Calculated properties

AlAuTeO6 (space group P2/m), without spin polarization / r2SCAN / ρ_calc: 6.46 g/cm³ / cohesive energy Ec: 4.30 eV per atom